Simulation summary

r²SCAN+rVV10 run on Cu(111) (clean surface), reaction [C2H3O2]* + HfCp2Cl2 → Cl* + [C2H3O2]Hf(C5H5)2Cl* (HfCp2Cl2 = dichlorobis(cyclopentadienyl)hafnium) at a full inhibitor layer of acetic acid (bound by AcOH → C2H3O2* + ½ H2; 6.7 per nm²), less one molecule per cell,, lateral cell area: 1.48 nm² finished: partial charge of the reacting Cu atom at the transition state from Bader analysis = 0.02 e, partial charge of the reacting O atom at the transition state from Bader analysis = -1.27 e, partial charge of the reacting Hf atom at the transition state from Bader analysis = 2.30 e, partial charge of the reacting Cl atom at the transition state from Bader analysis = -0.66 e
r²SCAN+rVV10 run on Cu2O(100) with 5.6 bridging OH per nm² (a model of copper's native oxide), reaction Mo(cht)(CO)3 → C10H7MoO3* + H* (by C-H scission; Mo(cht)(CO)3 = tricarbonyl(cycloheptatriene)molybdenum), 1.43 nm² cell finished: partial charge of the reacting Cu atom at the transition state from Bader analysis = 0.57 e, partial charge of the reacting O atom at the transition state from Bader analysis = -1.18 e, partial charge of the reacting C atom at the transition state from Bader analysis = -0.40 e, partial charge of the reacting H atom at the transition state from Bader analysis = 0.40 e